Computed values

With r²SCAN, we obtain for Al6P3SbAs2 in Cm a mass density of 3.217 g/cm³, a ⟨dNN⟩ of 2.414 angstrom, a lattice parameter a of 14.85 angstrom, a b-axis lattice constant of 3.991 angstrom, a unit-cell parameter c of 9.534 angstrom and a lattice angle β of the conventional cell of 105.8 °.
With r²SCAN, we obtain for Cd6TiO8 in Fm-3m a mass density of 7.018 g/cm³, a ⟨dNN⟩ of 2.171 angstrom, a lattice parameter a of 9.302 angstrom and a ⟨dNN⟩ (Cd site, 6-fold coordination) of 2.341 angstrom.
Calculations on LaTi3 in P-6m2, No. 187 with r²SCAN yield a mass density of 5.651 g/cm³, a ⟨dNN⟩ of 2.889 angstrom, a lattice parameter a of 3.064 angstrom, a unit-cell parameter c of 10.21 angstrom and a ⟨dNN⟩ (Ti site, 12-fold coordination) of 3.041 angstrom.
Calculations on Rb2HgZnF6 in Fm-3m with r²SCAN yield a mass density of 5.671 g/cm³, a ⟨dNN⟩ of 2.258 angstrom, a lattice parameter a of 8.641 angstrom and a ⟨dNN⟩ (Hg site, 6-fold coordination) of 2.296 angstrom.
With HSE06, we obtain for Ba2AlBiO6 in Fm-3m, No. 225 a mass density of 7.582 g/cm³, a ⟨dNN⟩ of 2.151 angstrom, a lattice parameter a of 8.100 angstrom and a ⟨dNN⟩ (Ba site, 8-fold coordination) of 2.865 angstrom.
With r²SCAN, we obtain for RhPt4Al5 in P4/mmm a mass density of 11.92 g/cm³, a ⟨dNN⟩ of 2.636 angstrom, a lattice parameter a of 3.020 angstrom, a unit-cell parameter c of 15.55 angstrom and a ⟨dNN⟩ (Pt site, 8-fold coordination) of 2.652 angstrom.
Calculations on YScZnAg in P4mm, No. 99 with r²SCAN yield a mass density of 6.033 g/cm³, a ⟨dNN⟩ of 2.951 angstrom, a lattice parameter a of 3.476 angstrom, a unit-cell parameter c of 6.995 angstrom and a ⟨dNN⟩ (Zn site, 13-fold coordination) of 3.151 angstrom.
Calculations on Cd4ZnSe5 in I-4m2, No. 119 with r²SCAN yield a mass density of 5.487 g/cm³, a ⟨dNN⟩ of 2.601 angstrom, a lattice parameter a of 4.256 angstrom, a unit-cell parameter c of 30.40 angstrom and a ⟨dNN⟩ (Se site, 4-fold coordination) of 2.617 angstrom.
Measurements on MgSiN2 (Pna21) find a density of 3140 kg/m³ (ceramic, 300 K). Calculations on chalcopyrite MgSiN2 with r²SCAN yield a mass density of 3.161 g/cm³, a ⟨dNN⟩ of 1.836 angstrom, a lattice parameter a of 4.592 angstrom, a unit-cell parameter c of 8.012 angstrom and a ⟨dNN⟩ (Mg site, 4-fold coordination) of 2.093 angstrom.
Calculations on Mg2YIn5O2 in I4/mmm, No. 139 with r²SCAN yield a mass density of 5.432 g/cm³, a ⟨dNN⟩ of 2.560 angstrom, a lattice parameter a of 7.064 angstrom, a unit-cell parameter c of 9.111 angstrom, an average bond length from Y to its 2 closest atoms of 2.140 angstrom and an average bond length from In to its 2 closest atoms of 2.484 angstrom.
Calculations on Zn4SeS2Te in Pmm2 with r2SCAN+rVV10 yield a mass density of 4.970 g/cm³, a ⟨dNN⟩ of 2.450 angstrom, a lattice parameter a of 4.077 angstrom, a b-axis lattice constant of 8.136 angstrom, a unit-cell parameter c of 5.361 angstrom and an average bond length from Se to its 4 closest atoms of 2.493 angstrom.
With r²SCAN, we obtain for Ba2AgCuP2 in P-6m2, No. 187 a mass density of 5.647 g/cm³, a ⟨dNN⟩ of 2.803 angstrom, a lattice parameter a of 4.365 angstrom, a unit-cell parameter c of 9.054 angstrom and a ⟨dNN⟩ (Ag site, 3-fold coordination) of 2.520 angstrom.
Calculations on LuHI in R-3m with r2SCAN+D3(BJ) yield a mass density of 7.765 g/cm³, a ⟨dNN⟩ of 2.408 angstrom, a lattice parameter a of 3.832 angstrom, a unit-cell parameter c of 30.56 angstrom and a ⟨dNN⟩ (I site, 6-fold coordination) of 3.158 angstrom.
Calculations on MgZn3O4 in P-43m, No. 215 with r²SCAN yield a mass density of 5.005 g/cm³, a ⟨dNN⟩ of 1.966 angstrom, a lattice parameter a of 4.553 angstrom and a ⟨dNN⟩ (Zn site, 4-fold coordination) of 1.975 angstrom.
Calculations on Sc3MnIn2 in P4/mmm with PBEsol yield a mass density of 5.972 g/cm³, a ⟨dNN⟩ of 2.891 angstrom, a lattice parameter a of 3.275 angstrom, a unit-cell parameter c of 10.87 angstrom and a ⟨dNN⟩ (Mn site, 8-fold coordination) of 2.729 angstrom.
Calculations on Hf4InAl in P-6m2, No. 187 with r²SCAN yield a mass density of 11.46 g/cm³, a ⟨dNN⟩ of 2.853 angstrom, a lattice parameter a of 4.908 angstrom, a unit-cell parameter c of 5.944 angstrom and a mean first-shell distance ⟨R⟩ for the Hf site of 3.119 angstrom.